Simulation summary

orthorhombic CsPbBr3 (space group Pnma) by r²SCAN+rVV10 -> magnetization M 0.00 μB/atom
RbTa8C4Se8 (space group P-3m1) by DFT (r2SCAN) -> magnetization M 0.00 μB/atom
TiW7Se8S8 (space group P3m1) by r²SCAN+D4 -> magnetization M 0.00 μB/atom
Tl₂Ti₅O₁₁ (space group P2₁/m) by r²SCAN+U+rVV10 -> magnetization M 0.00 μB/atom